Calculated properties

Task: estimate the mTASK result for N$_2$O (Pnma) (strained +2.25% in shear between [001] and [100]) (remark: doubtful: the result may have an error that comes from the set-up or the analysis).
Answer: m$_e$* 6.11 m_e

Q: What does HLE17 give for ordered Sr$_{0.5}$Ca$_{0.5}$O$_2$ (C2)?
A: The m$_e$* is 1.59 m_e.

Task: estimate the TM result for Li$_2$ThBi$_2$ (P-3m1) (at a pressure of 3 GPa) (remark: doubtful: the gap is so narrow that the bands may be inverted).
Answer: m$_e$* 0.28 m_e

Q: What does HSE06+D3(BJ) give for C2N2O6S2 (C2/c) (at 6 GPa)?
A: The m$_e$* is 2.79 m_e.

Q: What does MVS give for SrCaSnPbTe4 (P2/m) (+3% uniaxial strain along [010])?
A: The m$_e$* is 0.28 m_e.

Task: estimate the PBEsol result for Cs2NaCoC6N6 (Fm-3m) (+3.6% biaxial strain in the (001) plane, other dimensions held) (remark: doubtful).
Answer: m$_e$* 5.78 m_e

Task: estimate the AK13 result for CsTl$_2$NbTe$_4$ (I-42m) (remark: doubtful).
Answer: m$_e$* 1.66 m_e

Task: estimate the r²SCAN+rVV10 result for ordered W$_{0.5}$Mo$_{0.5}$Se$_{0.75}$Te$_{1.25}$ (P3m1) ((0001)-plane biaxial strain: -1.5%).
Answer: m$_e$* 0.51 m_e

Q: What does rVV10 give for Ge$_2$H$_8$N$_2$ (P2$_1$/c)?
A: The m$_e$* is 0.66 m_e.

Q: What does r²SCAN+D3(BJ) give for SeO$_2$ (Pmc2$_1$) (remark: doubtful)?
A: The m$_e$* is 0.98 m_e.

Q: What does r2SCAN give for Fr3YLu2S6 (C2/m) (at 4 GPa) (remark: doubtful)?
A: The m$_e$* is 0.42 m_e.

Task: estimate the WC result for Cd$_2$MgWO$_6$ (P2$_1$/c) (remark: doubtful).
Answer: m$_e$* 0.73 m_e